First-principles data

According to LAK on r2SCAN geometries, an In atom (with a share of the trapped electrons; neighbours O at 2.16, 2.22, 2.23 and 2.26 Å; nearest metal Zn at 2.95 Å; 2.74 Å from the defect) at interstitial H (charge -1; as a hydroxyl; nearest metals In at 2.6 Å, In at 2.7 Å, In at 2.9 Å, Ga at 3.1 Å and In at 3.3 Å) in underdense amorphous InGaZnO4 of density 5.53 g/cm³ (remark: such values missed their lab check, which had only other elements; a learned potential made the glass; metals trap two of the electrons, and in HSE06 such forms are almost never as stable as charge +1) has a quadrupole coupling C_Q of ¹¹⁵In of 149 MHz and a field-gradient asymmetry η of 0.52.